{"formula": "orthorhombic cadmium zinc tin oxide CdZnSn4O10", "sg": "Amm2", "case": "+2% (010) biaxial strain, out-of-plane dimension fixed", "xc": "MACE-MPA-0 (machine-learned potential)", "energy relative to the unstrained structure [meV atom⁻¹]": 9.975, "average in-plane normal stress (+ tensile, − compressive) [GPa]": 5.439}
{"formula": "orthorhombic intermetallic Ni2Ag3Cu2Ga", "sg": "Pmmm", "xc": "PBE", "distance from Cu to its farthest first-shell neighbor [angstrom]": 2.789}